Crystal	Symmetry	Case	Method	Remark	Result
MgPb intermetallic	-	(100)-oriented film, slab thickness of about 11 Å, indexed in the ordered cell, Mg atoms nearest the surface replaced with Li	WC	-	density of electronic states g(E) within roughly 0.2 eV on either side of the Fermi level 0.554 states/eV per atom
GdRuPdSi2	I-4m2	(100) surface, 8.2 Å film	PBE	doubtful	density of electronic states g(E) within roughly 0.2 eV on either side of the Fermi level 0.664 states/eV per atom
titanium silicide TiSi	-	(010)-oriented film, ≈8 Å thick, Ti → Hf substitution at the outermost Ti sites	PBE	-	density of electronic states g(E) within roughly 0.2 eV on either side of the Fermi level 0.609 states/eV per atom
rhombohedral Mn2SbPSe6	R3, #146	-	LDA	-	density of electronic states g(E) within roughly 0.2 eV on either side of the Fermi level 0.514 states/eV per atom; near-E_F spin polarization 36.00 %; maximum local spin moment 3.721 μB
MgBC	P-6m2	(11-20) surface, 10.0 Å film	PBEsol	-	density of electronic states g(E) within roughly 0.2 eV on either side of the Fermi level 0.200 states/eV per atom
monoclinic NiAl intermetallic	C2/m, #12	(100) face, 10.7 Å thick film	r2SCAN	-	density of electronic states g(E) within roughly 0.2 eV on either side of the Fermi level 0.564 states/eV per atom
FeRh intermetallic	-	(110)-oriented film, ≈10 Å thick, Fe → Zr substitution at the outermost Fe sites	PBE	-	density of electronic states g(E) within roughly 0.2 eV on either side of the Fermi level 1.014 states/eV per atom; near-E_F spin polarization -40.32 %; maximum local spin moment 3.110 μB
Y3Ag2 intermetallic	-	(100)-oriented film, ≈8 Å thick, Ag → Li substitution at the outermost Ag sites	LDA	-	density of electronic states g(E) within roughly 0.2 eV on either side of the Fermi level 1.361 states/eV per atom